r²SCAN gives an O atom (bonded to 3 In and 1 Zn; to 2 In and 1 Zn without the defect; 3.01 Å from the defect) at an O vacancy holding two H (charge 0; as two H on metals; the missing O was bonded to 1 In, 1 Ga and 1 Zn; nearest metals Zn at 2.6 Å, In at 2.6 Å, Ga at 2.7 Å, Zn at 2.9 Å and Zn at 3.2 Å) in low-density amorphous structure of InGaZnO4 at 5.53 grams per cubic centimetre (remark: not checked against measurements; a learned potential made the glass; with the core hole its sign may differ) an initial-state O 1s core-level shift (CLS) from the mean O binding energy in the defect-free film of -0.37 eV and a defect-induced initial-state shift in the O 1s binding energy of the same atom of 0.21 eV.